DFT results

formula; system; functional; remark; ¹⁷O quadrupole coupling constant (C_Q) [MHz]
amorphous InGaZnO4 (a-InGaZnO4); "O atom (bonded to 1 In, 1 Ga and 1 Zn; 2.06 Å from the defect) at interstitial H (charge -1; as a hydroxyl; nearest metals Ga at 2.4 Å, Zn at 2.7 Å, In at 2.7 Å, Ga at 2.9 Å and Ga at 3.0 Å)"; HSE06 on r2SCAN geometries; "such values missed their lab check; a learned potential made the glass; metals trap two of the electrons, and in HSE06 such forms are almost never as stable as charge +1; includes a lasting rearrangement of the glass"; 4.21